Formula & Space group & Functional & Remark & Highest zone-center phonon frequency [cm-1] \\
\hline
titanium tantalum silicide (TiTaSi2) & P-6m2 & GGA-PBEsol & without LO-TO splitting & 417 \\
Hf3C2N & Immm & PET-OMAD-S (machine-learned potential) & without LO-TO splitting & 641 \\
intermetallic Ta2NbWMo2 & Cmm2 & GGA-PBEsol & without LO-TO splitting & 234 \\
Si3GeSn2 & Imm2 & GGA-PBE & without LO-TO splitting & 403 \\